LaO4Sc2 (Cmcm, no. 63) was studied in r²SCAN, where its crystal density equals 5.43 g/cm3, its formation energy with respect to competing phases equals 73 meV atom⁻¹ and its DOS at E_F equals 0.20 per eV per atom.
Within r2SCAN+rVV10, Cd2GeTe4 (100) (I-4, no. 82) is found to have a specific surface energy of 0.4 J m⁻².
Ag4LuS8Sc3 (Pm, no. 6) was studied in HSE06, where its calculated bandgap equals 2.5 eV.
Within r2SCAN+rVV10, the (001) surface of Hf4Ge5Se5 (I4mm) is found to have a specific surface energy of 0.2 J m⁻².
L21 AlNi2Sc was studied in r²SCAN, where its crystal density equals 5.81 g/cm3, its formation energy with respect to competing phases equals -2 meV atom⁻¹, its cohesive energy (E_coh) equals 4.84 eV/atom and its DOS at E_F equals 0.54 per eV per atom.
Within r2SCAN+rVV10, Bi3Cl4MoNbO8 (P21/m, no. 11) is found to have a formation enthalpy of -1.9 eV/atom.
IrPt7Si4 (111) (P-43m, no. 215) was studied in r²SCAN, where its adsorption energy of intact CH4 (r²SCAN) equals -0.13 eV.
Within r²SCAN, F12H12N3NaSn4 (100) (P1, no. 1) is found to have a specific surface energy of 0.2 J m⁻².
hexagonal Ga2S3 (P61) was studied in r²SCAN, where its magnetization M equals 0.0 μB per atom.
Within r2SCAN+rVV10, an Ag interstitial (Ag(i)) in In4Mg4SiTe12 (I-4, no. 82) (remark: may include the filling of a band) is found to have an interstitial silver binding energy of -0.72 eV.
Al3CoIr2 (P4/mmm, no. 123) was studied in r²SCAN, where its incompressibility equals 228 GPa.
BaO6Rh3 (Cmcm, no. 63) was studied in r²SCAN, where its weighted surface energy γ̄ (Wulff shape) equals 1.10 J m⁻², its fractional area of the dominant set of symmetry-equivalent faces on the Wulff polyhedron equals 32 %, its flatness of the minimum-surface-energy crystal shape equals 1.45, its elongation of the crystal's equilibrium form equals 1, its particle sphericity from the Wulff construction equals 0.91 and its nanoparticle formation energy (size 5 nm) equals -1.288 eV/atom.